DFT results

Ti₃Se₄ in C2/m by HSE (remark: doubtful) => largest spin moment on one atom 0.874 μB
UCu₂P₂O₁₀ in C2/m by r²SCAN (remark: doubtful) => hole mass (harmonic mean over directions) 1.779 m_e
Pb₄Nb₂O₉ in P6₃/m by GGA-PBEsol (remark: doubtful) => mean electron mass 5.12 electron masses
Pt₂Ag in I4/mmm by GGA-PBEsol (remark: doubtful: it relaxed to a cell whose proportions differ from the given one's by over 8%) => volume 15.5 Å³ per atom
Cr3Ni in Pm-3n by PET-OMat-S (machine-learned potential) => lowest optical phonon at the zone centre (negative if imaginary) 144.1 cm⁻¹
ilmenite CdSnO₃ by HSE => mean electron mass 0.22 electron masses
Na₂CaSiSe₄ in I4̄2m by HSE => calculated band gap 3.15 eV
TiMnO₃ in R3c, -2.4% biaxial strain parallel to (0001), zero out-of-plane strain by GGA-PBEsol => net moment 0.00 μB per atom
Au₆Al in R3̄ by GGA-PBEsol (remark: doubtful: two programs disagree under PBEsol) => refractive index at 193 nm 1.502
Zn₂Pb₃S₃Se₂ in Imm2 by GGA-PBEsol => density 7.306 g/cm³, mean distance to the nearest neighbour 2.664 Å, lattice constant a 3.910 Å, lattice constant b 5.807 Å, lattice constant c 20.15 Å, mean distance from the Zn site to its 6 nearest neighbours 2.725 Å
Cr₅Mo₄Fe in P4/mmm by GGA-PBEsol => energy of formation 0.11 eV per atom
Ag₅Pd₅Sn₂ in Pmmm by r²SCAN => volume 16.9 Å³ per atom